Calculated properties

1. hydroxylated (101) face of α-cristobalite SiO2 with 4.9 OH nm⁻² present as single silanols, band of the antisymmetric C-H stretch of CH3 bonded to N (the lower in wavenumber of 2 such; 3 modes per cell) at the reacting site after the step Zn-O-H* + Hf(NMe2)4 → Zn-O-Hf(NMe2)3* + HNMe2 (earlier: ZnMe2 binds at O-H and loses Me as CH4, then H2O replaces the grafted group's Me with OH, releasing CH4), 1.6 nm² surface cell: PBEsol (remark: not checked against measurements; the product may have lower forms) IR intensity per cell from the dynamic dipole normal to the surface 10 km/mol
2. β-Si3N4(0001) with 6.0 NH2 and 6.0 NH per nm², band of the Mo-N stretch of NH2 bonded to Mo (one mode per cell) at the reacting site after the step N-MoF5* + NH3 → N-MoF4(NH2)* + HF (earlier: MoF6 binds at N-H and loses F as HF; one surface proton had also moved), 1.5 nm² cell: PBEsol (remark: not checked against measurements; the product may have lower forms; rough, from few k-points) integrated IR absorption intensity per cell, summed over both in-plane polarisations 67 km/mol